Calculated properties

At the r²SCAN+rVV10 level, the reaction W(CO)6 → W(CO)5* + CO (neutral ligand's displacement) on hydroxylated monoclinic HfO2(-111), with 2.3 terminal OH and 2.3 bridging OH per nm² (1.31 nm² cell) shows a W-O bond length of the newly formed bond in the product of 2.32 Å.
At the r²SCAN+rVV10 level, a gain peak (mostly the symmetric C-H stretch of CH3 bonded to Hf) in the infrared difference spectrum (after less before, reacting groups only, field normal to the surface, 20 cm-1 line width) of the step O-H* + HfCp2Me2 → O-Hf(C5H5)2Me* + CH4 on low-cristobalite SiO₂(101) (single-silanol coverage: 4.9 nm⁻²) (cell covering 1.6 square nanometres) (remark: not checked against measurements; the product may have lower forms) shows an IR intensity increase ΔI per cell, as one line of the same peak height of 3.7 km/mol.
According to HSE06, Y replacing Hf in HfZrO₄ (hafnium zirconate) (space group #7) (polar orthorhombic phase, Hf and Zr in alternate (001) planes, charge 0, spin 1/2, about C1 symmetry, nucleus: Hf with 7 O at 2.09 to 2.21 Å, 2.13 Å from the atom with the most spin) (remark: a lower, rearranged state exists; the defect's images may have set the spin's place) has a Voronoi spin population of the atom of -0.009 electrons, a p-projected spin magnetization within the atom's PAW sphere of -0.001 electrons and a Nd↑ − Nd↓ in the atom's PAW sphere of -0.009 electrons.
At the r²SCAN+rVV10//rev-vdW-DF2 level, the surface reaction H₂O₂_ads → OOH_ads + H_ads on Ir(111) with 2.9 × 10¹⁴ cm⁻² of preadsorbed CH₂CHCH₂ (1.03 nm² of surface per periodic cell) (remark: the same calculation in rev-vdW-DF2 missed its lab check on clean surfaces' barriers; any barrier to entering the layer is left out) shows an apparent activation energy relative to the gas-phase reactant of -0.24 eV.
At the PBEsol ΔSCF on r²SCAN+rVV10 geometries level, a Cl atom (in Cl2OV; bonded to V; accepting an H bond from O; Cl-V 2.24 Å) of the adsorbed product of the step O-H* + VOCl3 → O-VOCl2* + HCl on hydroxylated α-Al₂O₃(0001) (15.3 bridging OH/nm²) (coverage 0.73 × 10¹⁴ cm⁻²) (remark: not checked against measurements; the product may have lower forms) shows a ΔBE(Cl 2p3/2) vs. Cl bonded to V in VOCl₃(g) of -3.62 eV.
According to RPBE ΔSCF on r²SCAN+rVV10 geometries, a Mo atom (in Cl4Mo; bonded to 4 Cl, and to 5 Cu of the surface) of the adsorbed product of the step MoCl5 → MoCl4* + Cl* on clean Cu(110) (coverage 0.93 × 10¹⁴ cm⁻²) (remark: not checked against measurements; the product may have lower forms; about the mean of a spin-split line; less sure for a transition metal in a compound) has a vacuum-referenced Mo 3d5/2 binding-energy shift from Mo bonded to 6 C in gas-phase molybdenum hexacarbonyl (using the adsorbate-free surface's work function) of -2.39 eV.
According to r²SCAN+rVV10, Ba₃Hf₂O₇ in the Ruddlesden-Popper structure ((001) film at -2% biaxial strain, space group Ccce, the ideal Ruddlesden-Popper cell's axes a ≤ b) (remark: this method missed its lab check; its symmetry isn't settled; r2SCAN+rVV10 missed a lab check of how strain shifts anatase's soft mode) has a wavenumber of the soft transverse optical phonon polarised along a of 123 cm^-1, a soft-mode frequency along the b axis of 123 cm^-1, a soft phonon frequency for polarization along c of 135 cm^-1, a relative weight of the soft mode in the phonon part of the permittivity (E ∥ a) of 0.13, a relative contribution of the soft mode to the lattice dielectric constant along b of 0.13 and a proportion of the ionic dielectric response along c arising from the soft phonon of 0.28.
According to HSE06 on r²SCAN geometries, a Zn atom (neighbours O at 1.90, 1.94 and 2.05 Å; H at 1.68 Å; nearest metal Zn at 2.74 Å; 1.68 Å from the defect) at an O vacancy holding two H (charge +2; as one H on metal and a hydroxyl; the missing O was bonded to 1 In, 1 Ga and 2 Zn; nearest metals Zn at 2.0 Å, Zn at 2.0 Å, In at 2.2 Å, Ga at 2.4 Å and Zn at 3.4 Å) in a-InGaZnO (In:Ga:Zn = 1:1:2) (remark: such values missed their lab check; a learned potential made the glass) has a ⁶⁷Zn quadrupole coupling constant (C_Q) of 20.3 MHz and a ηQ of 0.49.
According to HSE06 on r²SCAN geometries, an O atom (bonded to 3 Ga; to 4 Ga without the defect; 3.96 Å from the defect) at an O vacancy with one H 2.5 Å away (charge -1; as H on metal; the missing O was bonded to 3 Ga; the metals nearest to the vacant site are Ga at 1.1 Å, Ga at 1.6 Å, Ga at 2.5 Å, Ga at 3.1 Å and Ga at 3.4 Å) in amorphous Ga2O3 (remark: such values missed their lab check; a learned potential made the glass; metals trap two of the electrons) has an electric quadrupole coupling constant C_Q of the O-17 nucleus of 3.51 MHz.
At the r²SCAN level, P bound to the Al vacancy in TiAlN₂ (space group #141) (P with 3 NN N, one host atom moved: Ti_Ti → Ti_Al) (remark: rough, from a coarse k-mesh) shows a trace of the relaxation volume tensor of 5.0 Å³.
At the HSE06 level, a defect pair of a substitutional Zn atom and the F interstitial in Si (elemental silicon) (N↑ − N↓ equivalent to 2 μB at q = +1 and 1 μB at q = 0) (remark: the spin is unsure) shows a mass-weighted atomic displacement between the relaxed +1 and 0 charge states of 3.05 amu^½ Å and a ΔR_max between charge states +1 and 0 of 0.48 Å.
At the binary-encounter-Bethe (BEB) theory on G0W0 levels//ωB97X-D3(BJ) level, gaseous Sn(dmae)2 (name: bis(2-dimethylaminoethoxo)tin) (remark: this method missed its lab check) shows a peak electron-impact TICS of 37.0 Å².
According to HSE06, a defect pair of a substitutional N atom and a substitutional Si atom in C (carbon) (space group #227) (charge 0, spin 1/2, about Cs symmetry, nucleus: C with 4 C at 1.48 to 1.55 Å, 1.48 Å from the atom with the most spin, mean of 2 alike) has an A_iso(¹³C) of -26.4 MHz, an axial component b of the carbon-13 hyperfine tensor (A∥ = a + 2b) of 1.01 MHz, a Voronoi spin population of the atom of -0.003 electrons, a net s-electron spin within the atom's projector augmented-wave sphere of -0.004 electrons and a p-projected spin magnetization within the atom's PAW sphere of -0.017 electrons.
At the HSE06 ΔSCF on r²SCAN+rVV10 geometries level, a Zr atom (in C7H11NZr; bonded to N and 5 C, and to 3 O of the surface) of the adsorbed product of the step O-H* + O-Zr(C5H5)(NMe2)2* → (O)2Zr(C5H5)(NMe2)* + HNMe2 (earlier: ZrCp(NMe2)3 binds at O-H and loses NMe2 as HNMe2) on OH-terminated amorphous InGaZnO₄ (6.9 OH nm⁻²) (coverage 0.86 × 10¹⁴ cm⁻²) (remark: its lab check passed, but had no case like this; one small patch, and a learned potential made the glass; the surface is metastable, as it has a lower form; its calibration, in a metal, may not carry over; the product may have lower forms; less sure for a transition metal in a compound) shows a Zr 3d5/2 core-level binding energy (CLBE, from the surface's pre-adsorption vacuum level, aligned to one measured peak) of 186.27 eV.
At the HSE06 ΔSCF on r²SCAN+rVV10 geometries level, a surface O atom (bonded to 2 Zr, and to Si of the adsorbate; 0.1 Å above the adsorbate-free surface's top heavy atom) beside reacted SiMe3(OMe) (split into C3H9Si (on O) and CH3O (on Zr)) on clean monoclinic ZrO₂(1̄11) surface (coverage 0.75 × 10¹⁴ cm⁻²) (remark: its lab check passed, but had no case like this; other products may be lower) shows an O 1s core-level binding energy (CLBE, from the surface's pre-adsorption vacuum level, aligned to one measured peak) of 535.94 eV and an EB(O 1s) − EB(substrate O 1s) of 0.76 eV.
At the rev-vdW-DF2 level, Si₂H₆ on Mo₃Si(110) with Si termination and an F precoverage of 14.8 per nm² (1.35 nm² of surface per periodic cell) (remark: the surface itself rearranges; the layer rearranges into a lower form than its reference; it may split as it lands; may include a further rebuilding of the surface) shows an intra-adsorbate Si–H bond length of 1.49 Å and a silicon–silicon bond length in the adsorbate of 2.35 Å.
At the r²SCAN with HSE06 band edges level, C on Al's site in InAl3P4 (space group P-43m) (an ordered alloy, in the growth that favours it most, with chemical potentials relative to the elements of 0 eV for C and -1.49 eV for Al) (remark: an unsure finite-size correction; not checked against measurements) shows a charge-state -3 formation energy (EF at the VB maximum) of 11.60 eV.
According to transition-state theory on RPBE-D3(0) on r²SCAN+rVV10 geometries, one HF molecule on suspended monolayer h-BN containing a four-atom pore of one N and its three neighbours, edged by 6 atoms each terminated with one H (remark: not checked against measurements; rough, by a factor of ten or more; no tunnelling) has a log10 of the crossing frequency in s⁻¹ through a single pore from the gas at 1 bar, 25 °C of 1.1 and a log10 of the crossing frequency in s⁻¹ through a single pore from the gas at 1 bar, 400 °C of 3.2.
At the HSE06 ΔSCF on r²SCAN+rVV10 geometries level, a C atom (bonded to 3 H and C) of intact adsorbed acetic acid on bare anatase TiO2(101) (coverage 0.86 per nm²) (remark: not checked against measurements) shows a C 1s core-level shift (CLS) from the line of C with bonds to 3 H and to C in gas-phase AcOH of -0.37 eV.
According to HSE06 on r²SCAN geometries, an O atom (bonded to 1 In and 2 Ga at 1.84 to 2.12 Å) in amorphous In-Ga-O with In:Ga = 3:1 (defect-free quenched configuration #8) (remark: such values missed their lab check; a learned potential made the glass) has an electric quadrupole coupling constant C_Q of the O-17 nucleus of -5.73 MHz.
According to LAK on r²SCAN geometries, a Zn atom (bonded to 5 O; to 4 O without the defect; 3.83 Å from the defect) at an O vacancy (charge +2; the missing O was bonded to 4 Zn; nearest metals Zn at 1.6 Å, Zn at 1.9 Å, Zn at 2.2 Å, Zn at 2.5 Å and Zn at 3.1 Å) in amorphous Ga-Zn-O with Ga:Zn = 1:5 (remark: such values missed their lab check; a learned potential made the glass; includes a lasting rearrangement of the glass; the sign means little, as η is near 1) has a ⁶⁷Zn quadrupole coupling constant (C_Q) of -16.7 MHz.
At the LAK on r²SCAN geometries level, an O atom (bonded to 3 Ga and 1 Zn; 3.78 Å from the defect) at interstitial H (charge -1; as a hydroxyl; nearest metals Zn at 2.2 Å, Zn at 2.3 Å, Ga at 2.4 Å, Ga at 2.5 Å and Zn at 2.6 Å) in amorphous Ga-Zn-O with Ga:Zn = 1:1 (remark: such values missed their lab check; a learned potential made the glass; metals trap two of the electrons; includes a lasting rearrangement of the glass; the sign means little, as η is near 1) shows an electric quadrupole coupling constant C_Q of the O-17 nucleus of -2.57 MHz.
At the harmonic transition-state theory on RPBE//rev-vdW-DF2 level, the reaction C2* → 2 C* on Al/Co-terminated CoAl(110) precovered with 3.3 I per nm² (0.91 nm² cell) (remark: the barrier may be too high, as the path starts above the reactants' lowest state; the saddle has no imaginary mode on a rigid slab; the surface itself rearranges) shows a log10(kf/s⁻¹) at 200 °C of -11.0, a log10(kf/s⁻¹) at 300 °C of -6.9, a log10(kf/s⁻¹) at 400 °C of -3.9 and a base-10 logarithm of the per-site reverse rate constant in s⁻¹ at 300 °C and unit coverages of -5.6.
At the r²SCAN level, Y solute at the Σ5(210)[001] STGB in bcc Mo (substituted for Mo where the boundary is most open, one solute atom per 0.89 nm² of grain boundary) (remark: this method missed its lab check) shows a segregation energy ΔE_seg from a bulk Mo substitutional site (negative if bound) of -1.49 eV.
According to r²SCAN+rVV10, N-doped monoclinic Hf₀.₅Zr₀.₅O₂ (P21/c) with N on 3.12% of anion sites and charge-compensating vacancies on 1.56% of O sites (εxx = εyy = -2% referred to the polar phase's (111) plane, this phase's own lowest-energy orientation, one SQS realization, Hf₁₆Zr₁₆O₆₁N₂) (remark: not checked against measurements; the monoclinic phase is strongly distorted) has a calculated energy gap (counting any defect levels) of 3.81 eV.
According to HSE06, Ca on Al's site next to Ge on Al's site in wurtzite AlN (space group P63mc) (charge -1, spin 1/2, about C1 symmetry, nucleus: Ca with 5 N at 2.19 to 2.96 Å, part of the defect, 3.28 Å from the atom with the most spin) (remark: this charge is never the stable one; the isotropic part lacks core polarization) has a ⁴³Ca hyperfine tensor eigenvalue of smallest absolute value of 0.04 MHz, a ⁴³Ca hyperfine tensor eigenvalue of intermediate absolute value of 0.11 MHz and a ⁴³Ca principal hyperfine constant A3 (largest in magnitude) of -0.28 MHz.
According to RPBE//rev-vdW-DF2, the SiCl₄* → SiCl₃* + Cl* step on Ni/Si-terminated NiSi(111) carrying 1.3 preadsorbed N,N'-diisopropylacetamidinate (iPr-amd) ligands per nm² (1.54 nm² cell, iPr-amd: N,N'-diisopropylacetamidinate) (remark: DFT didn't follow the whole path; the clean surface's cell may differ in width) has a TS energy shift, covered minus clean surface, gas-referenced of 0.66 eV.
According to rev-vdW-DF2//r²SCAN+rVV10, the etch step *Ni + *Br → NiBr(g) (the Ni is an adatom, and takes Br from the terrace) on NiAl(110) with 1.1 Br per nm² on its terrace (0.92 nm² cell) (remark: not checked against measurements; another form of the site takes a further ligand with no barrier) has an activation energy of 0.03 eV and an activation energy of the reverse reaction, measured from the adsorbed products of 0.39 eV.
At the GGA-PBEsol level, P42/nmc-phase Hf₀.₅Zr₀.₅O₂ whose cation sites are 3.12% La and whose anion sites are 1.56% F (0 GPa, Zr₁₆Hf₁₅LaO₆₃F quasirandom supercell, single configuration) (remark: the same calculation in r2SCAN+rVV10 missed its lab check) shows a relative energy with respect to the ferroelectric Pca2_1 phase of 45.8 meV per formula unit.
At the HSE06 on r²SCAN geometries level, an O atom (bonded to 1 In and 2 Ga; 3.89 Å from the defect) at interstitial H (charge -1; as a hydroxyl; nearest metals Ga at 2.6 Å, Ga at 2.7 Å, Ga at 2.8 Å, Ga at 2.9 Å and Ga at 3.0 Å) in amorphous In-Ga oxide (In:Ga = 1:5) (remark: such values missed their lab check; a learned potential made the glass; metals trap two of the electrons, and in HSE06 such forms are almost never as stable as charge +1; includes a lasting rearrangement of the glass) shows an electric quadrupole coupling constant C_Q of the O-17 nucleus of 5.94 MHz.
At the r²SCAN ΔSCF on r²SCAN+rVV10 geometries level, an N atom (bonded to 2 C and Hf, and to In of the surface; one of 2 alike) of intact adsorbed Hf(NMe2)4 on bare InP(110) (coverage 0.68 per nm²) (remark: its lab check passed, but had no case like this) shows a N 1s core-level binding energy (CLBE, from the surface's pre-adsorption vacuum level, aligned to one measured peak) of 403.37 eV.
According to rev-vdW-DF2, SiH₂I₂(ads) → SiHI₂(ads) + H(ads) on TiSi₂(111) (C54 phase, Si termination, Cl precoverage 10.3 nm⁻²) (1.36 nm² of surface per periodic cell) (remark: this method missed its lab check on clean surfaces' barriers; the layer has a lower arrangement that the search missed; the surface itself rearranges; counts from the reactant's rearranged layer; may include a further rebuilding of the surface; the barrier may be too low, as DFT didn't follow the whole path) has an apparent activation energy relative to the gas-phase reactant of 1.03 eV.